DFT results

| Formula | System | Method | Remark | S–T gap (E_singlet − E_triplet) [kJ/mol] |
|---|---|---|---|---|
| gaseous Rh(HCOO)Cl2 | - | ωB97M-V//ωB97X-D3(BJ) | - | 9.7 |
| gaseous Ni(EtCp)2 | - | PBE0-D3(BJ)//ωB97X-D3(BJ) | the singlet is spin-contaminated, so the true gap may be twice this | 39.2 |
| gaseous MoH2(SiH3)Cp | - | ωB97M-V//ωB97X-D3(BJ) | - | 22.1 |
| gaseous Mo(N(CH3)2)Cl3 | - | r2SCAN-D4//ωB97X-D3(BJ) | the singlet is spin-contaminated, so the true gap may be twice this | 34.4 |
| gaseous Mo(NH2O)(OH)Br2 | - | PBE0-D3(BJ)//ωB97X-D3(BJ) | the singlet is spin-contaminated, so the true gap may be twice this | 34.7 |
| gaseous IrHCl4 | - | r2SCAN-D4//ωB97X-D3(BJ) | the singlet is spin-contaminated, so the true gap may be twice this; strong spin-orbit coupling is left out | 19.8 |
| gaseous Ir(SiH2Cl)Cl2 | - | PW6B95-D3(BJ)//ωB97X-D3(BJ) | the singlet is spin-contaminated, so the true gap may be twice this; strong spin-orbit coupling is left out | 18.3 |
| gaseous Ir(C2H5)Cl2 | - | PW6B95-D3(BJ)//ωB97X-D3(BJ) | a species has a lower, rearranged form; strong spin-orbit coupling is left out | 3.8 |
| gaseous Mo(CH3CH(CH3)O)Cl3 | - | r2SCAN-D4//ωB97X-D3(BJ) | the singlet is spin-contaminated, so the true gap may be twice this | 41.1 |
| gaseous Mo(CH3O)(OH)Cl2 | - | ωB97M-V//ωB97X-D3(BJ) | the singlet is spin-contaminated, so the true gap may be twice this | 35.7 |
| gaseous MoH2(HCOO)Cp | - | PW6B95-D3(BJ)//ωB97X-D3(BJ) | a ground state's spin is unsure | -10.5 |
| gaseous Ni(CH3O)(acac) | acac: acetylacetonate | PBE0-D3(BJ)//ωB97X-D3(BJ) | the singlet is spin-contaminated, so the true gap may be twice this | 33.0 |
| gaseous Rh(MeCp) | - | PBE0-D3(BJ)//ωB97X-D3(BJ) | the singlet is spin-contaminated, so the true gap may be twice this | 25.5 |
| gaseous WCp2 | - | PBE0-D3(BJ)//ωB97X-D3(BJ) | the singlet is spin-contaminated, so the true gap may be twice this; strong spin-orbit coupling is left out | 18.0 |
| gaseous Ni(HCOO)Cp | - | r2SCAN-D4//ωB97X-D3(BJ) | the singlet is spin-contaminated, so the true gap may be twice this | 15.6 |
| gaseous RhHCl4 | - | PBE0-D3(BJ)//ωB97X-D3(BJ) | the singlet is spin-contaminated, so the true gap may be twice this; a species has a lower, rearranged form | 5.5 |
| gaseous Mo(OHCH2O)(OH)F2 | - | ωB97M-V//ωB97X-D3(BJ) | the singlet is spin-contaminated, so the true gap may be twice this | 34.3 |